Calculated properties

body-centered cubic columbium(110) (14.0 Å film) was studied in PBE, where its DOS near E$_{F}$ (about ±0.2 eV) equals 1.428 states/eV per atom.